Computed values

Within DFT-r2SCAN, GeNi3Si3Ti [Pm] is found to have a mean atomic volume of 13.2 Å³/atom.
Within HSE03, InN2Sc [P4/nmm] is found to have a theoretical direct band gap of 1.498 eV.
Hf2S10Zr3 [R-3m] was studied in DFT-PBE, where its formation energy per atom equals -1.25 eV per atom.
Within WC, BInN4Sc2 [P3m1] is found to have an electron effective mass of 0.23 mₑ.
Ga3GeInTe7 [P3m1] was studied in DFT (LDA), where its DOS within ~0.4 eV of EF equals 0.413 states/eV per atom.
Within PET-OMAD-S (machine-learned potential), Cu2GaInO4 [C2/m] (+2% uniaxial strain along [001]) is found to have a strain energy of 2.438 meV/atom and a tension-positive uniaxial stress of 3.110 GPa.
N5Nb2Ti3 [R-3m] was studied in DFT-r2SCAN, where its DOS within ~0.2 eV of EF equals 0.394 states/eV per atom.
AsIZn2 [R3m] (+2% biaxial strain in the (0001) plane, other dimensions held) was studied in DFT-PBEsol, where its theoretical bandgap equals 0.23 eV.